Simulation summary

DFT (r2SCAN) predicts that Si on Ge's site next to Si on Ge's site in α-quartz GeO2 [P3121] (charge 0, C1 symmetry, local vibrational mode: the 14th highest of 16, in a phonon gap) has a proportion of the mode's vibrational kinetic energy localized on one O neighbor 1.63 Å from the Si of the defect (4th highest of 4 such neighbors) of 0.05, a mode kinetic energy fraction on the second of the defect's two Si atoms of 0.05 and a mode kinetic energy fraction on O at 1.62 Å from the defect Si atom (3rd highest value among 3 such neighbors) of 0.02.